Simulation summary

With r2SCAN+SOC, we obtain for BaAgSi (space group P6_3/mmc, No. 194) an electronic density of states near the Fermi level (within about 0.2 eV) of 0.758 states/eV per atom.

Calculations on Ti3VC2Ga2 (space group P3m1, No. 156) with r2SCAN yield a basal-plane resistivity due to electron-phonon scattering at 300 K of 26.87 μΩ cm, a c-axis resistivity due to electron-phonon scattering at 300 K of 52.08 μΩ cm and an electron mean free path at 300 K of 8.528 nm.

With vdW-DF-cx, we obtain for MoNi5 (space group P-62m) a ΔEf of -0.1 eV atom⁻¹.

With r2SCAN, we obtain for ScInS3 (space group P2_1/m, No. 11) (lattice parameters set to ScInSe3 values) (remark: without LO-TO splitting) an ω_max(Γ) of 352 cm^-1.

Calculations on Mg2In2IBr3Cl2 (space group Fmmm, No. 69) with MS2 (remark: doubtful: it includes the strain energy of another functional's geometry) yield a ΔEf of -1.2 eV atom⁻¹.

Calculations on AlSc2In (space group P4/mmm, No. 123) with BEEF-vdW yield a volume per atom of 21 Å^3/atom.

Calculations on Mg2GeSiAs4 (space group I-4, No. 82) with HSE06 yield a frequency of the lowest Γ-point optical mode (negative values denote imaginary frequencies) of 80.14 cm^-1.

With HSE06+D3(BJ), we obtain for MgThBr6 (space group C2/m, No. 12) a frequency of the lowest Γ-point optical mode (negative values denote imaginary frequencies) of 40.82 cm^-1.

With TPSS, we obtain for AgMnO2 (space group C2/m, No. 12) (-2% biaxial strain parallel to (100)) (remark: not the ground state) an electronic density of states near the Fermi level (within about 0.2 eV) of 0.046 states/eV per atom, a spin polarization ratio near the Fermi energy of 60.42 % and a maximum local spin moment of 3.581 Bohr magnetons.

Calculations on AgZnAlTe3 (space group Cm) with r2SCAN+rVV10 yield a me* of 0.14 m0.

With r2SCAN, we obtain for LiLa2AuO2Te2 (space group P-4m2, No. 115) a frequency of the lowest Γ-point optical mode (negative values denote imaginary frequencies) of 31.50 cm^-1, an orientationally averaged electronic relative permittivity εr,∞ of 7.640 and a n_avg (long-wavelength limit, mean over directions) of 2.764.

With PET-OMat-S (machine-learned potential), we obtain for HfNb5 (space group Cmmm) a frequency of the lowest Γ-point optical mode (negative values denote imaginary frequencies) of 93.85 cm^-1.